First-principles data

## SiO2 on Si(001) (model 3), O atom (bonded to 2 Si at 1.65 Å with an angle of 129°; 2.7 Å from the defect's centre; 1.0 Å into the Si from the interface) at a Si dangling bond (backed by three Si, a centre of the Pb family) with added OH (charge 0; 0.3 Å into the Si from the interface) in a stack
HSE results
remark: one small model of the interface; includes a wider rearrangement of the stack; atoms move off their sites
intrinsic-atomic-orbital (IAO) charge of O (ground state): -0.88 e

## La-doped HfO2/SiO2 on Si(001), O atom (bonded to 2 Hf at 1.91 to 1.97 Å with an angle of 144°; 2.3 Å into the amorphous HfO2 from the SiO2/HfO2 interface nearest the channel's upper face) in a stack
HSE results
remark: one small model of the interface
intrinsic-atomic-orbital (IAO) charge of O (ground state): -0.73 e